With DFT-PBEsol, we obtain for the band of the Si-O stretch of OH bonded to Si (mixed with the bend of OH bonded to Si; motion of the slab's own bonds; 5 modes per cell) at the reacting site before the step O-SiMe3* + MoO2Cl2 → O-MoO2Cl* + SiMe3Cl (earlier: SiMe3(NMe2) binds at O-H and loses NMe2 as HNMe2) on Q³ α-cristobalite SiO₂(101) surface (4.9 SiOH nm⁻²) (1.6 nm² supercell) (remark: not checked against measurements; rough, from few k-points) an infrared intensity (per cell, summed over both in-plane directions) of 490 km/mol.